DFT results

formula  symmetry  system  theory  remark  result  experiment
MgLiCuSnSTe3  P1  -  rSCAN  -  directional harmonic mean hole mass ⟨1/m_h*⟩⁻¹ 0.469 m_e  -
C4H10N4O2  P21/c  +5.4% shear strain between [010] and [001]  rVV10  doubtful  directional harmonic mean hole mass ⟨1/m_h*⟩⁻¹ 4.680 m_e  -
hexagonal NiSrO3  -  at a pressure of 3 GPa  rev-vdW-DF2  -  directional harmonic mean hole mass ⟨1/m_h*⟩⁻¹ 3.309 m_e  -
NbHf2ScO8  I-4m2  -  mBJ  -  directional harmonic mean hole mass ⟨1/m_h*⟩⁻¹ 3.284 m_e  -
Zn2RbCl5  C2  -  WC  doubtful  directional harmonic mean hole mass ⟨1/m_h*⟩⁻¹ 2.977 m_e  -
C2H9N11O8  C2/c  at a pressure of 0.5 GPa  r2SCAN+D3(BJ)  doubtful: two programs disagree under rVV10  directional harmonic mean hole mass ⟨1/m_h*⟩⁻¹ 5.722 m_e  -
wurtzite ZnTe  -  +1.5% (11-20) biaxial strain  DFT-r2SCAN  -  directional harmonic mean hole mass ⟨1/m_h*⟩⁻¹ 0.277 m_e; energy relative to the unstrained structure 3.566 meV atom⁻¹; mean biaxial stress (tension positive) 1.410 GPa  unstrained ZnTe (zincblende, F-43m): hole mass = 0.68 m_e (300 K)
C17H10N5O8S4  P-1  -  HSE12s  doubtful  directional harmonic mean hole mass ⟨1/m_h*⟩⁻¹ 2.604 m_e  -
SrCaSnPbTe4  P2/m  +3% uniaxial strain along [010], other dimensions held  DFT-PBEsol  -  directional harmonic mean hole mass ⟨1/m_h*⟩⁻¹ 0.284 m_e; energy relative to the unstrained structure 6.043 meV atom⁻¹; applied uniaxial stress (σ > 0 for tension) 1.916 GPa  -
TaIrO4  P2/c  -  DFT-r2SCAN  -  directional harmonic mean hole mass ⟨1/m_h*⟩⁻¹ 1.597 m_e  -
GeSSe  Ima2  -  rVV10  -  directional harmonic mean hole mass ⟨1/m_h*⟩⁻¹ 1.568 m_e  -
Bi2Te3O10  C2/c  -  DFT-PBEsol  doubtful  directional harmonic mean hole mass ⟨1/m_h*⟩⁻¹ 1.496 m_e  -
C2H6Se6  P2_1/c  uniaxially strained by -1.5% along [010]  r2SCAN+D3(BJ)+SOC  -  directional harmonic mean hole mass ⟨1/m_h*⟩⁻¹ 1.826 m_e; energy relative to the unstrained structure 0.116 meV atom⁻¹; applied uniaxial stress (σ > 0 for tension) -0.139 GPa  -
Ba8Sn3GeP8  P1  -0.8% biaxial strain in the (001) plane  DFT-PBEsol  -  directional harmonic mean hole mass ⟨1/m_h*⟩⁻¹ 0.520 m_e; energy relative to the unstrained structure 1.051 meV atom⁻¹; mean biaxial stress (tension positive) -0.655 GPa  -
n-decane (C10H22)  -  at a pressure of 1.5 GPa  non-SCC DFTB+LJ (tight binding)  doubtful  directional harmonic mean hole mass ⟨1/m_h*⟩⁻¹ 7.976 m_e  -
C16H24B2P2  P-1  at a pressure of 1 GPa  mBEEF  -  directional harmonic mean hole mass ⟨1/m_h*⟩⁻¹ 1.989 m_e  -
ordered ZnS0.25Se0.5Te0.25  C222  -  DFT-r2SCAN  -  directional harmonic mean hole mass ⟨1/m_h*⟩⁻¹ 0.337 m_e  -
ordered Mg0.25Hg0.25Zn0.5Te  R3m  -  DFT-PBEsol  -  directional harmonic mean hole mass ⟨1/m_h*⟩⁻¹ 0.148 m_e  -
MgPb2Se3  Immm  -  GLLB-SC  -  directional harmonic mean hole mass ⟨1/m_h*⟩⁻¹ 0.243 m_e  -
In2MgSe4  P-42m  -  DFT-PBEsol  -  directional harmonic mean hole mass ⟨1/m_h*⟩⁻¹ 0.344 m_e  -
delafossite GaCuO2  R-3m  -  DFT-r2SCAN  doubtful: two programs disagree under PBEsol  directional harmonic mean hole mass ⟨1/m_h*⟩⁻¹ 1.911 m_e  -
GaGdO3  Pm-3m  -  BLYP+U+SOC  -  directional harmonic mean hole mass ⟨1/m_h*⟩⁻¹ 0.755 m_e; largest atomic spin magnetic moment 6.808 μB; highest atom-resolved orbital moment m_L in absolute value 0.009 μB  -
PbGe3O8  C2/m  same cell size and shape as SnGe3O8  DFT-r2SCAN  -  directional harmonic mean hole mass ⟨1/m_h*⟩⁻¹ 1.386 m_e  -
MnCs2Cl4  I4/mmm  -  r2SCAN+rVV10  not the ground state  directional harmonic mean hole mass ⟨1/m_h*⟩⁻¹ 0.639 m_e; largest atomic spin magnetic moment 4.579 μB  ordered moment = 4.9 μB (α (low-temperature, K2NiF4 type), for Mn, 4.2 K, neutron diffraction)
Bi2ThLi2  P-3m1  at a pressure of 2 GPa  DFT-r2SCAN  -  directional harmonic mean hole mass ⟨1/m_h*⟩⁻¹ 0.287 m_e  -
AgBaSbO4  P-42c  -  DFT-PBEsol  doubtful  directional harmonic mean hole mass ⟨1/m_h*⟩⁻¹ 2.411 m_e  -
Pt3Ti2ZrSi3  P3m1  -2% (0001) biaxial strain  DFT-r2SCAN  -  directional harmonic mean hole mass ⟨1/m_h*⟩⁻¹ 0.635 m_e; energy relative to the unstrained structure 14.69 meV atom⁻¹; mean biaxial stress (tension positive) -6.688 GPa  -
ordered Zr0.5Ti0.5O2  P-42_1m  uniaxially strained by +2% along [001]  TASK  -  directional harmonic mean hole mass ⟨1/m_h*⟩⁻¹ 2.086 m_e  -
ZnMg3CsPAs2  Pmm2  (010) biaxial strain, ε_∥ = -1.5%, ε_⊥ = 0  GAM  doubtful  directional harmonic mean hole mass ⟨1/m_h*⟩⁻¹ 0.418 m_e  -
ordered Zn0.5Hg0.5SiP2  I-4  -  DFT-PBEsol  -  directional harmonic mean hole mass ⟨1/m_h*⟩⁻¹ 0.274 m_e  -
ZnBeCdMgS4  I-4  -  DFT-r2SCAN  -  directional harmonic mean hole mass ⟨1/m_h*⟩⁻¹ 0.547 m_e  -
C4H4N8  P2_1/c  at a pressure of 1 GPa  rVV10  doubtful  directional harmonic mean hole mass ⟨1/m_h*⟩⁻¹ 2.678 m_e  -